| Crystal | Space group | System | Functional | Remark | Calculated lowest direct bandgap [eV] | observed |
|---|---|---|---|---|---|---|
| BaSrHfTiO6 | Pmm2 | - | B3LYP | - | 4.535 | - |
| lithium niobate | R-3c | at 16 GPa | DFT (PBE) | - | 2.744 | LiNbO3 (R3c) at ambient pressure: smallest direct gap = 4.3 eV (single crystal, 298 K, direct transition) |
| Zn2PBr | R3m | shear strain of +3.38% between the [11-20] and [1-100] directions | vdW-DF-cx | doubtful: the gap is so narrow that the bands may be crossed or inverted | 0.022 | - |
| beta-Y2Si2O7 | C2/m | - | HSE06@PBE | - | 6.687 | - |